BaPd2Bi3 (R-3m), neutral H interstitial, 24-atom cell, from the pure elements | PET-MAD-S 1.6 (machine-learned potential) | defect formation energy: 1.44 eV
tetragonal intermetallic La5CoSn (P4/mmm), neutral Sn antisite on the Co site (SnCo), vs. pure elements, 28 atoms/cell | HSE (remark: doubtful: it includes the strain energy of another functional's geometry) | defect formation energy: -2.01 eV
rhombohedral GaAl6PAs6 (R3m), neutral Al vacancy (VAl) (site 3 of 6), vs. pure elements, 42 atoms/cell | OFR2 (remark: doubtful: it includes the strain energy of another functional's geometry) | defect formation energy: 4.28 eV
L13 Pt3Cu, neutral Pt vacancy (VPt) (next to 4 Cu and 8 Pt), 32-atom host supercell, Pt-rich regime | r²SCAN | defect formation energy: 1.48 eV